First-principles data

Calculations on a Cu interstitial defect (Cu_i) in silicon (with the pure elements as reservoirs) with hybrid DFT (HSE06) (remark: a lower state may be missing; not checked against measurements) yield a formation energy (E_F = E_g/2) of 1.33 eV, an energetically most favorable charge state, Fermi level halfway between VBM and CBM of 1 e, a formation energy in the +1 charge state with the Fermi level at the valence band maximum of 0.76 eV and a formation energy in the 0 charge state with the Fermi level at the valence band maximum of 1.79 eV.

Calculations on an N atom (bonded to 2 C and Hf) of intact adsorbed Hf(NMe2)4 on clean Mo(110) surface (coverage 0.89 per nm²) with r²SCAN ΔSCF on r²SCAN+rVV10 geometries (remark: its lab check passed, but had no case like this; the hole is probably overscreened in this small cell; a charge-transfer final state, so the main line may lie higher) yield a BE(N 1s) relative to the Fermi edge with single-line experimental calibration of 398.33 eV.

Calculations on HF attack on Si(OH)2F-CH2SiH3 (a cluster representing SiC or SiCO) in water leading to Si–C cleavage (3 further explicit waters, etchant at 1 mol/L, direct path with no adduct) with LC-ωPBE-D3(BJ)/SMD//B3LYP-D4 (remark: this method missed its lab check) yield a free energy of the pre-reaction complex with respect to the isolated reactants at 25 °C of 19.7 kJ mol⁻¹, a Gibbs energy of the transition state relative to the separated reactants (Si-F forms, Si-C breaks and 3 H transfers, 25 °C) of 155.8 kJ/mol and a ΔG(separated reactants → product complex) at 25 °C of -64.1 kJ mol⁻¹.

With RPBE, we obtain for the Σ9 (221)[1-10] symmetric tilt grain boundary in fcc Ag (remark: not checked against measurements) a separation work of 0.89 J/m².